First-principles data

formula, symmetry, system, theory, "activation energy for barium migration by the vacancy mechanism along the most favourable path, from a machine-learned interatomic potential [eV]"
Ba2SiTe4, No. 11, "ion: Ba, by: vacancy, directions: 1", a learned potential (on structures that it relaxed and DFT didn't), 0.96